First-principles data

silanol-terminated SiO2(101) in the α-cristobalite structure, αOH = 4.9 OH/nm² (single silanols only), reaction OH* + aniline → NHPh* + H2O (surface group's replacement), 1.63 nm² cell by ωB97M-V//r2SCAN+rVV10 (remark: not checked against measurements) → ΔE‡ (from the adsorbed state) 1.76 eV, relative energy of the transition state (zero = separated reactants) 0.95 eV, reverse activation barrier measured from the adsorbed final state 1.00 eV, energetic span of the reaction path, desorption included (largest rise from any state to a later one) 1.83 eV
β-Si3N4(0001) with NH2 and NH coverages of 6.0 and 6.0 nm⁻², etch step (*N)2(*NH)SiH + H2O(g) → (*N)2SiH(OH)···*NH2 (H2O adding across the Si-N back bond (to *NH)), 1.50 nm² cell by HSE06-D3(BJ)//r2SCAN+rVV10 with a ωB97M-V cluster correction (remark: r2SCAN+rVV10 missed its lab check on barriers) → barrier height ΔE‡ above the adsorbed pre-reaction complex 1.70 eV, transition state energy ETS referenced to the free reactants 1.29 eV, reverse barrier 0.78 eV